Simulation summary

Calculations on an Al atom occupying an Y lattice site next to an Al atom occupying an Y lattice site (Al<sub>Y</sub>–Al<sub>Y</sub>) in cubic Y<sub>2</sub>O<sub>3</sub> in Ia-3 (charge +1, spin 1/2, on the Y site with 6 O at a mean 2.28 Å and the Y site with 6 O at a mean 2.28 Å, about C1 symmetry, nucleus: Y with 6 O at 2.24 to 2.34 Å, 3.83 Å from the atom with the most spin) with PBEsol on HSE06 geometries (remark: a lower, rearranged state exists; the isotropic part lacks core polarization) yield a ⁸⁹Y Fermi contact coupling a<sub>iso</sub> of 1.25 MHz and an Y-89 axial HFCC b (A∥ = a<sub>iso</sub> + 2b) of 0.03 MHz.

Calculations on a Ru atom (in O4Ru; bonded to 4 O) of reacted RuO4 (inserted into a surface bond) on Ge(100)-(2×1), with one Cl on each dimer atom (coverage 0.78 per nm²) with PBEsol ΔSCF on r2SCAN+rVV10 geometries (remark: its lab check passed, but had no case like this; its calibration, in a metal, may not carry over; other products may be lower; less sure, as electrons probably drifted into a level that the hole pulls down; less sure for a transition metal in a compound) yield a BE(Ru 3d5/2) relative to E<sub>vac</sub> of the surface prior to adsorption (single-line experimental calibration) of 287.84 eV.

Calculations on one impact of a neutral 25 eV Ar atom on rearranged form of amorphous Al2O3 with F (incident along the normal, on a line that passes 0.41 Å from Al 1.6 Å below the top and 1.94 Å from O 0.8 Å below the top, slab at 0 K, at the moment of the greatest force on the projectile) with RPBE on r2SCAN geometries (remark: not checked against measurements; one trajectory, not a mean; a learned potential made the glass) yield an E<sub>pot</sub> relative to the resting slab plus the isolated projectile of 14.47 eV.

Calculations on the band of the umbrella of CH3 bonded to In (2 modes per cell) at the reacting site after the step InMe3 → InMe2* + Me* on bare Ru(0001) (1.0 nm² cell) with r2SCAN+rVV10 (remark: such values missed their lab check in r2SCAN+rVV10; the product may have lower forms) yield a harmonic wavenumber of the lowest mode in the band of 1123 cm⁻¹ and a ν̃_harm of the band's highest-wavenumber component of 1127 cm⁻¹.

With HISS, we obtain for a C atom occupying an O lattice site next to an O vacancy (C<sub>O</sub>–V<sub>O</sub>) in monoclinic HfO<sub>2</sub> in P2<sub>1</sub>/c (4-fold Hf-coordinated O site (mean distance 2.20 Å) and 3-fold Hf-coordinated O site (mean distance 2.08 Å), total magnetic moment 0 μB for q = +2 and 1 μB for q = +1, metastable configuration for q = +2) (remark: one charge is never the lowest (negative U); a lower electronic state was found; the carrier changes its orbital on the way; one vibration describes it poorly; from an extrapolated curve; such barriers missed their lab check, and real ones can be far lower) a classical activation energy for electron capture at charge +2, from the CC diagram of 0.00 eV.

With RPBE//rev-vdW-DF2, we obtain for the breakdown of surface-bound SiI<sub>2</sub>N(CH<sub>3</sub>)<sub>2</sub> to adsorbed N(CH<sub>3</sub>)<sub>2</sub> and SiI<sub>2</sub> fragments on (010)-oriented ScSi (Sc/Si surface termination, unit cell edges c < a < b) (remark: a reactant or product has no intact minimum; further bonds break past the saddle) an activation energy from the adsorbed reactant of 0.67 eV.

Calculations on solid Pt(C9H12F6NO2)2 (C9H12F6NO2 has SMILES COCCN=C(C)CC([O-])(C(F)(F)F)C(F)(F)F) (molecular lattice, sp. gr. P-1, primitive-cell Z = 1, hypothetical packing borrowed from the Pd congener) with r2SCAN-D4//rev-vdW-DF2 (remark: the same calculation in rev-vdW-DF2 missed its lab check on differences between like compounds) yield a static energy of sublimation ΔE<sub>sub</sub>, phonons and molecular vibrations excluded of 154.5 kJ mol⁻¹, a solid-to-gas enthalpy change at 298 K of 148.7 kJ mol⁻¹ and a static sublimation energy (D4 dispersion term only) of 87.5 kJ mol⁻¹.

Calculations on an O atom (bonded to 2 In and 2 Zn; 2.76 Å from the defect) at interstitial H (charge +1; as a hydroxyl; nearest metals Zn at 2.3 Å, Ga at 2.5 Å, Ga at 2.6 Å, Zn at 2.7 Å and Ga at 3.1 Å) in amorphous mixed oxide of indium, gallium and zinc in the atomic proportions 1:3:6 with HSE06 on r2SCAN geometries (remark: such values missed their lab check; a learned potential made the glass) yield a ¹⁷O QCC (C_Q) of -2.89 MHz.

With RPBE//rev-vdW-DF2, we obtain for the reaction Ni(CH2CHCH2)(Cp)* + H* → Ni(Cp)* + CH3CHCH2* on Al-terminated Ni2Al3(10-11) (remark: only an estimate, as no saddle converged) an E<sub>TS</sub> − E<sub>IS</sub>, with the reactants adsorbed separately as the initial state of 1.11 eV.

With HSE06-D3//r2SCAN+rVV10, we obtain for W(NtBu)2(NMe2)2 adsorbed on bare GaN(10-10) (adsorbed without dissociation, 0.55/nm²) (remark: not checked against measurements) an adsorbate binding energy E<sub>b</sub> (more negative = stronger binding) of -4.49 eV.

With HISS, we obtain for the chlorine–oxygen-vacancy complex in the vicinity of the Si(001)–HfO<sub>2</sub> interface (0.3 Å deep in a-HfO<sub>2</sub> from interface 1 (top (001) surface of Si)) (remark: one site in one model; shallow levels aren't counted; the defect moves or rebonds away from this site; includes a wider rearrangement of the stack) an equilibrium charge state for any Fermi level position in the Si gap of 1 e.

Calculations on I-doped In<sub>2</sub>O<sub>3</sub> (Ia-3, 9.5×10²⁰ cm⁻³, 2.08% of O sites substituted) (regularly spaced neutral dopants, constrained to the pristine r2SCAN cell, no SO coupling) with TASK on r2SCAN geometries (remark: not checked against measurements) yield an E<sub>F</sub> − E<sub>C</sub> of 1.104 eV.

With harmonic transition-state theory on optB88-vdW//rev-vdW-DF2, we obtain for the conversion of adsorbed CH<sub>3</sub>CH(CH<sub>3</sub>)OH to adsorbed CH<sub>3</sub>CH(CH<sub>3</sub>)O plus adsorbed hydrogen on Rh(111) covered beforehand by 1.3 hfac per nm² (1.57 nm² cell, hfac: hexafluoroacetylacetonate) (remark: the same calculation in rev-vdW-DF2 missed its lab check on clean surfaces' barriers; the barrier may be too high, as the path starts above the reactants' lowest state; any barrier to entering the layer is left out; may be too fast, as any rise to the separated fragments isn't counted) a common logarithm of the reaction probability per surface collision from the gas phase at 300 °C, layer blocking not included of -0.3.

With r2SCAN with semicore states, we obtain for an O atom (bonded to 3 Ga at 1.91 to 2.07 Å) in amorphous Ga-Zn-O with Ga:Zn = 5:1 (non-defective cell, melt-quench realization 6) (remark: such values missed their lab check; a learned potential made the glass) a ¹⁷O QCC (C_Q) of 4.72 MHz.

With HSE06 on r2SCAN geometries, we obtain for an O atom (bonded to 1 In and 2 Ga; 3.69 Å from the defect) at interstitial H (charge -1; as a hydroxyl; nearest metals In at 2.6 Å, In at 2.8 Å, In at 2.8 Å, In at 2.8 Å and Ga at 2.8 Å) in amorphous In-Ga oxide (In:Ga = 2:1) (remark: such values missed their lab check; a learned potential made the glass; metals trap two of the electrons, and in HSE06 such forms are almost never as stable as charge +1; includes a lasting rearrangement of the glass) a ¹⁷O QCC (C_Q) of 6.07 MHz.

Calculations on a V_O–H complex near the m-HfO<sub>2</sub>(001)/a-SiO<sub>2</sub> interface (distance to interface 1 = 1.5 Å, in m-HfO<sub>2</sub>) with DFT-HSE06 (remark: one site in one model; the defect moves or rebonds away from this site; the passivant doesn't stay bonded at the defect; its depth differs with its charge; not checked against measurements) yield a passivation reaction energy (negative if exothermic) exchanging atoms with H2 molecules (Fermi level at mid-gap of monoclinic HfO2) of 0.06 eV.

Calculations on N at an interstitial site (N<sub>i</sub>) in zinc-blende ZnS with DD-RSH-CAM (remark: a lower state may be missing; this method missed its lab check) yield a highest stable charge q of 1 e and a minimum stable charge q<sub>min</sub> of -1 e.

Calculations on the breaking of the Si-O bond in a cluster model of SiO<sub>2</sub>, Si(OSiH<sub>3</sub>)F<sub>2</sub>-OSiH<sub>3</sub>, on reaction with HF<sub>2</sub>⁻ in the aqueous phase (1 further explicit water, etchant at 1 mol/L, a second alternative to the lowest path found, associative path) with LC-ωPBE-D3(BJ)/SMD//B3LYP-D4 (remark: this method missed its lab check; with so few waters the barrier may be far off) yield a maximum Gibbs energy rise from the reactants or any minimum to a later transition state at 25 °C of 52.4 kJ mol⁻¹.

With PBEsol ΔSCF on HSE06 geometries, we obtain for an O atom (bonded to 2 Si at 1.62 Å with an angle of 116°; 3.7 Å from the defect's centre; 1.7 Å into the amorphous SiO2 from the interface) at an O vacancy (charge +2; 0.6 Å into the amorphous SiO2 from the interface) in a stack of amorphous SiO<sub>2</sub> with an orthorhombic Hf<sub>0.5</sub>Zr<sub>0.5</sub>O<sub>2</sub>(100) overlayer (remark: atoms' shifts narrowly missed their lab check; one small model of the interface; the alloy is an ordered stand-in; includes a wider rearrangement of the stack; atoms move off their sites) an O 1s CLS vs. the same atom with the defect absent of 2.23 eV, an O 1s initial-state shift referenced to the same atom without the defect of 1.73 eV and a final-state (screening) contribution to the O 1s binding energy shift relative to the same atom in the defect-free structure of 0.50 eV.

With RPBE, we obtain for Be on B's site next to N on B's site in h-BN in P63/mmc (at the measured lattice, charge 0, Cs symmetry) an average distance between the defect N atom and 2 neighboring N atoms of 1.368 angstrom.

With PBEsol on HSE06 geometries, we obtain for S on C's site next to a vacancy of Si in 4H-SiC in P63mc (4H polytype, charge 0, spin 1, on the hexagonal site of C and the hexagonal site of Si, about Cs symmetry, nucleus: Si with 4 C at 1.83 to 1.91 Å, 1.83 Å from the atom with the most spin, mean of 2 alike, the lower in isotropic coupling's size of 2 such) (remark: the isotropic part lacks core polarization) an isotropic part of the ²⁹Si hyperfine tensor of 8.45 MHz and a b(²⁹Si) (A∥ = a + 2b) of -0.41 MHz.

Calculations on CH3CH(CH2)CH3 adsorbed on Al-terminated γ-TiAl(110) precovered with 4.4 Al(CH3) per nm² (surface cell area 1.37 nm²) with rev-vdW-DF2 (remark: this method missed its lab check on clean surfaces) yield a ΔE<sub>form</sub> (ref. CH<sub>4</sub>(g) and H<sub>2</sub>(g)) of 2.41 eV and an adsorption energy penalty vs. the clean surface (positive = weaker binding) of 0.05 eV.

With ωB97X-D3(BJ), we obtain for the gas-phase ligand exchange TaH3Br2 + SiH4 → TaH4Br + SiH3Br a new Ta–H bond length in the first product of 1.76 angstrom, a Mayer bond order of the new Ta-H bond in the first product of 0.97, a first product's Hirshfeld charge on tantalum of 0.56 e, a d(Si–Br) of the new bond in the second product of 2.21 angstrom, a Mayer's bond order for the new silicon-bromine bond in the second-listed product of 1.13 and a Si Hirshfeld charge (product 2) of 0.31 e.

With rev-vdW-DF2//r2SCAN+rVV10, we obtain for the ligand transfer F* + SiCl4 → Cl* + SiFCl3, which hands Cl to the added Zr atom (originally bonded to 6 F; already with 2 Cl in place of as many F) on β-ZrF<sub>4</sub>(100) with one extra ZrF<sub>4</sub> unit (1.54 nm² surface cell) (remark: not checked against measurements) an E<sub>ads</sub> before reaction (negative = bound) of -0.39 eV, a reaction energy before product desorption, relative to the separated reactants of 0.08 eV and an energy change of reaction at infinite separation of reactants and products, using the lowest-energy form of the surface found of -0.23 eV.

With rev-vdW-DF2, we obtain for an ordered monolayer of the phosphonic acid C10H6F17O3P (R-PO(OH)2 → RPO3H* + H*, R = 1H,1H,2H,2H-perfluorodecyl, H* on a surface anion) on unpassivated (010) face of β-Ga<sub>2</sub>O<sub>3</sub> (remark: this kind of calculation missed its lab check; at one density or more, protons moved, so the layer isn't quite the equation's product; at one density or more, includes a rearrangement of the surface) a most favorable packing density by energy per molecule (1.46 or 2.91) of 1.46 molecules/nm².

With DFT-r2SCAN, we obtain for an Au atom occupying a Nb lattice site (Au<sub>Nb</sub>) in NbC in Fm-3m an Au Bader charge of 0.32 e, an atomic magnetic moment of gold of 0 μ_B, an Ω<sub>rel</sub> of 3.4 Å³ and a minimum Au-C distance of 2.32 angstrom.

With DFT-r2SCAN, we obtain for Mn migration by the vacancy mechanism in RuTi in Pm-3m (on Ti's site, paired with a vacancy of Ti) a QTAIM (Bader) net atomic charge of Mn at the saddle point of 0.63 e, a local magnetic moment on Mn in the transition state of 3.81 μ_B, a relaxation volume at the saddle point of -1.6 Å³, a shortest Mn-Ru interatomic distance at the saddle point of 2.66 angstrom and a shortest Mn-Ti interatomic distance at the saddle point of 3.00 angstrom.

Calculations on a parallel bilayer of CdI2-type ZnI2 midway between AbC AbC and AbC BcA stacking (registry given bottom first, anions in caps) with rev-vdW-DF2 (remark: not checked against measurements; sensitive to the choice of valence shells) yield a stacking energy relative to AbC AbC of 17.37 meV per unit cell and an interlayer distance between facing atomic planes of 3.626 angstrom.

Calculations on gaseous ZrF4(PMe3) (name: tetrafluoro(trimethylphosphine)zirconium) with binary-encounter-Bethe (BEB) theory on G0W0 levels//ωB97X-D3(BJ) (remark: not checked against measurements) yield a maximum of the total ionization cross section σ<sub>ion</sub>(E) for electron collisions of 20.9 Å² and an electron energy at the ionization cross section maximum of 88 eV.

With binary-encounter-Bethe (BEB) theory on G0W0 levels//ωB97X-D3(BJ), we obtain for gaseous WO2F2 (name: difluorodioxotungsten) (remark: not checked against measurements) an electron-impact ionisation rate coefficient for Maxwellian electrons at kT = 2 eV of 4.9e-17 m³/s, an electron-impact ionisation rate coefficient for Maxwellian electrons at kT = 3 eV of 6.6e-16 m³/s, an electron-impact ionisation rate coefficient for Maxwellian electrons at kT = 5 eV of 6.3e-15 m³/s and an electron-impact ionisation rate coefficient for Maxwellian electrons at kT = 10 eV of 4.4e-14 m³/s.

Calculations on the reaction S-S + H2 → S-H + H-S of one molecule with one S-S bond in amorphous GeS2 (mean over 2 typical bonds) with r2SCAN+rVV10 (remark: barely checked against measurements; a learned potential made the glass; probably about 0.2 eV too low, to judge by coupled cluster on molecules; many such bonds gave no path; at some sites it includes a lasting rearrangement of the glass) yield an E(TS) − E(free molecule) − E(empty glass) of 2.06 eV.

With r2SCAN+rVV10, we obtain for an unsupported (111) nanosheet of 5 cation layers taken from the cubic P-43m polymorph of ZrO<sub>2</sub> (under -4.5% in-plane biaxial strain, no adsorbates, symmetry fixed) (remark: not checked against measurements; keeps its phase only while its symmetry is held) an average Bader charge per cation in cation layer 1 from the P+ surface of 2.68 e, an average Bader charge per cation in cation layer 2 from the P+ surface of 2.69 e, an average Bader charge per cation in cation layer 3 from the P+ surface of 2.69 e, an average Bader charge per cation in cation layer 4 from the P+ surface of 2.69 e and an average Bader charge per cation in cation layer 5 from the P+ surface of 2.68 e.